Computed values

Formula; System; Theory; Remark; log10 of the ZPE-corrected reverse rate constant in s⁻¹ at 125 °C; log10 of the ZPE-corrected reverse rate constant in s⁻¹ at 400 °C
a Ga dangling bond (backed by three As) near the interface of HfO2 on GaAs(110); 1.0 Å into the GaAs from interface 2, the lower (110) face of GaAs against HfO2, total charge 0, reaction: Ga• + HCl → Ga-Cl + H; r2SCAN + transition-state theory with a kT/h prefactor; "one path at one site in one model; the released atom ends up bonded, not free; not checked against measurements"; -2.0; 4.3
a Si dangling bond (backed by two C and one N) near the interface of nitrided SiO2 on 4H-SiC(11-20); 0.6 Å into the 4H-SiC from interface 1, total charge 0, reaction: Si• + H2O → Si-OH + H; HSE06 + transition-state theory with a kT/h prefactor; "one path at one site in one model; the bonds that change differ from those named; not checked against measurements"; 1.5; 6.4
single oxygen vacancy near the interface between (100)-oriented orthorhombic HfO2 and the amorphous SiO2 beneath it; 1.9 Å into the amorphous SiO2 from interface 1, total charge 0, reaction: Si-Si + H2 → Si-H + H-Si; HISS + transition-state theory with a kT/h prefactor; "one path at one site in one model; may include a change elsewhere in the stack; the products have a lower arrangement; not checked against measurements"; -14.2; -2.9
a regular Al-Sn bond near the interface of amorphous Al2O3 on SnO(001); 0.7 Å into the SnO from interface 1, total charge 0, reaction: Al-Sn + HF → Al-F + H-Sn; RPBE + transition-state theory with a kT/h prefactor; "one path at one site in one model; may include a change elsewhere in the stack; more than one step, with one saddle converged; the end differs between HSE06 and r2SCAN; not checked against measurements"; -7.0; 1.4
an In dangling bond (backed by two As and two O) near the interface of Al2O3 on In-terminated InAs(001); 1.0 Å into the InAs from interface 1, the upper cation-terminated (001) face of InAs against Al2O3, total charge 0, reaction: In• + NH3 → In-NH2 + H; LC-ωPBE + transition-state theory with a kT/h prefactor; "one path at one site in one model; the released atom ends up bonded, not free; an end point may not be fully relaxed; may include a change elsewhere in the stack; not checked against measurements"; -3.2; 3.6
an O vacancy near the interface of amorphous SiO2 on β-Ga2O3(-201); 5.1 Å into the amorphous SiO2 from interface 1, total charge 0, reaction: Si-Si + H2O → Si-OH + H-Si; r2SCAN+rVV10 + transition-state theory with a kT/h prefactor; "one path at one site in one model; an end point may not be fully relaxed; the path dips below its end; not checked against measurements"; -19.4; -6.0
nitrogen vacancy near the SiO2/GaN(1-100) interface; 3.3 Å into the GaN from interface 1, total charge +1, reaction: the N vacancy + H2 → 2 H on its cations; HSE06 + transition-state theory with a kT/h prefactor; "one path at one site in one model; not checked against measurements"; -2.1; 4.2
an N vacancy near the interface of pseudomorphic Al0.5Ga0.5N on GaN(0001); 1.0 Å into the Al0.5Ga0.5N from interface 1, the Ga face, (0001), of GaN against Al0.5Ga0.5N, total charge +2, reaction: H in the N vacancy → the vacancy + H on a nearby anion; HISS + transition-state theory with a kT/h prefactor; "one path at one site in one model; the products have a lower arrangement; not checked against measurements"; 2.7; 7.1